First-principles data

compound  symmetry  case  observed  method  remark  result
cubic MgO (001)  No. 225  10.6 Å film  MgO (Fm-3m): electron affinity 0.85 eV  SCAN  -  electron affinity 1.20 eV
La2Ni2I  P-6m2  (11-20) surface, 4.1 Å film  -  LDA  doubtful  density of states within about 0.2 eV of the Fermi level 0.563 states/eV per atom
rhombohedral PbSnSSe  No. 160  bismuth substituting for tin, 1 in 7  -  LDA  -  theoretical gap between filled and empty levels 0.000 eV
CaTaFe4  F-43m  Sc substituting for Ta, 1 in 4  -  PBEsol  -  lattice constant a 6.902 Å; mean distance from the doped site to its 16 nearest neighbours 2.922 Å; change in volume per atom 0.677 %